When a Si vacancy with added 3 H near the interface of SiO2 on the polar faces of 4H-SiC (0.7 Å from the SiO2/4H-SiC(0001) Si-face interface (interface 1), on the 4H-SiC side) is calculated with HISS (remark: one site in one model; the same calculation in HSE06 missed its lab check), the ε(0/-1) − E_VBM, 4H-SiC is 2.07 eV.